First-principles data

According to r2SCAN+rVV10 with HSE06 band edges, Fm-3m GeTe(111) on R-3 Zn2SiO4(21-31) has a hole barrier from the film into the substrate of 3.49 eV and an electron barrier from the substrate into the film of -1.07 eV.